Calculated properties

formula, case, theory, remark, Hf 4f7/2 CLS relative to the substrate component [eV]
bare monoclinic-phase HfO2 (001) substrate, "surface Hf atom (bonded to 6 O; 0.8 Å below the adsorbate-free surface's top heavy atom) beside intact adsorbed BF3, 0.95 nm⁻² coverage", PBEsol ΔSCF on r2SCAN+rVV10 geometries, "its lab check passed, but had no case like this; the surface is metastable, as it has a lower form; partly dissociated, with a bond stretched by over 18%; at best metastable, as a reacted form is lower; a bond of the surface opens; less sure for a transition metal in a compound", 0.09